rhombohedral Tl₄Pm₃BiS₈ (thallium promethium bismuth sulfide) (R-3m, No. 166) was studied in r2SCAN+rVV10, where its nearest-neighbour bond length d(Pm–S) equals 2.82 angstrom, its nearest-neighbour bond length d(Bi–S) equals 2.83 angstrom and its nearest-neighbour bond length d(Tl–S) equals 3.21 angstrom.